Calculated properties

* amorphous Al48Si45Y7 oxide: HSE (remark: a learned potential made the glass) computed gap with tail states 5.666 eV